First-principles data

PtPd2Se6 in C2/m
functional: rVV10
ΔHf: -0.29 eV per atom

cubic GaSe (gallium selenide) in Fm-3m, no. 225
functional: DFT (r2SCAN)
ΔHf: -0.39 eV per atom
experiment: GaSe (phase not stated): formation enthalpy -158.99 kJ/mol (298 K)

tetragonal YCr2Ge2 in I4/mmm, no. 139
functional: mBEEF
remark: doubtful: it includes the strain energy of another functional's geometry
ΔHf: -0.50 eV per atom

V9Ir in C2/m
functional: SG4
ΔHf: -0.23 eV per atom

tetragonal MnAlPb in P4/nmm, no. 129
functional: PET-OMat-S (machine-learned potential)
ΔHf: 0.12 eV per atom

rhombohedral SnZn4SSe4 in R3m, no. 160
functional: r2SCAN+rVV10
ΔHf: -0.53 eV per atom

monoclinic Pt5Ge in C2/m, no. 12
functional: DFT (r2SCAN)
ΔHf: -0.20 eV per atom

In3Al3P5Sb in P3m1
functional: DFT-PBEsol
ΔHf: -0.27 eV per atom

triclinic Cu2HPO4 in P1, no. 1
functional: DFT (r2SCAN)
remark: doubtful: it includes the strain energy of another functional's geometry
ΔHf: -1.37 eV per atom

tetragonal LaCoSn6 in P4/mmm, no. 123
functional: DFT (r2SCAN)
ΔHf: -0.05 eV per atom

trigonal IrAlCoCu in P3m1, no. 156
functional: DFT (r2SCAN)
ΔHf: -0.07 eV per atom

trigonal Cr4Ge2CN in P-3m1, no. 164, magnetic ordering: ferromagnetic
functional: r2SCAN+rVV10
remark: doubtful: it includes the strain energy of another functional's geometry
ΔHf: -0.19 eV per atom

tetragonal ScTe4 in P4/mcc, no. 124
functional: MACE-MPA-0 (machine-learned potential)
ΔHf: -0.66 eV per atom

rhombohedral Al6Ge5 in R-3c, no. 167
functional: DFT-PBEsol
ΔHf: 0.05 eV per atom

rhombohedral NbRuCoAl9 in R3, no. 146
functional: PET-OMat-S (machine-learned potential)
ΔHf: -0.26 eV per atom

rhombohedral Nb4Mo in R-3m, no. 166
functional: RPA@r2SCAN
ΔHf: -0.05 eV per atom

trigonal In6As5Sb in P3m1, no. 156
functional: DFT-PBEsol
ΔHf: -0.16 eV per atom

monoclinic CsBe4As2P in C2/m, no. 12
functional: SCAN
remark: doubtful: it includes the strain energy of another functional's geometry
ΔHf: -0.31 eV per atom

Au9Zn2 in C2/m
functional: DFT-PBEsol
ΔHf: -0.10 eV per atom

monoclinic ordered Hf0.5Zr0.5Ag4 in C2/m, no. 12
functional: DFT (LDA)
remark: doubtful: it includes the strain energy of another functional's geometry
ΔHf: -0.05 eV per atom

rhombohedral Sn4CdSe2Te3 in R3m, no. 160
functional: DFT-PBEsol
ΔHf: -0.34 eV per atom

MnCo2Al5 in I4/mmm
functional: PET-OMat-S (machine-learned potential)
ΔHf: -0.38 eV per atom

Mo3PtS4Te4 in P2/m
functional: r2SCAN+rVV10
ΔHf: -0.35 eV per atom

Na2TlPO4 in I-42m
functional: hybrid DFT (HSE06)
ΔHf: -2.05 eV per atom